DFT results

compound, functional, mean atomic volume [Å³/atom]
stannite Cu₂CdSnTe₄, vdW-DF2, 34.4